DFT results

DFT (r2SCAN) run on CaTa2O6 [C2/m] finished: valence-band hole effective mass at an angle of 11° to the reciprocal axis a* = 0.92 m0, hole effective mass at 11° from the c axis = 1.9 m0, effective mass of holes in the b direction = 19 m0
DFT (r2SCAN) run on Na3Si3N5 [P-1, No. 2] finished: mh* (17° from b) = 2.1 m0, valence-band hole effective mass at an angle of 9° to the reciprocal axis a* = 3.0 m0, hole effective mass at 4° from the c axis = 5.5 m0
r2SCAN+U+rVV10 run on KMnBr2F [P4/mmm] finished: hole effective mass mh* in the (001) plane = 6.7 m0, hole effective mass along [001] = 2.6 m0
r2SCAN+U run on Sc3MoO7 [C2221] finished: effective mass of holes in the b direction = 1.4 m0, hole effective mass along the a axis = 1.9 m0, hole effective mass along [001] = 3.4 m0